Simulation summary

Crystal; Symmetry; System; Method; Surface energy γ [J/m2]
Ca₂Ti₃O₈; No. 12; (311̄) facet; r²SCAN; 0.7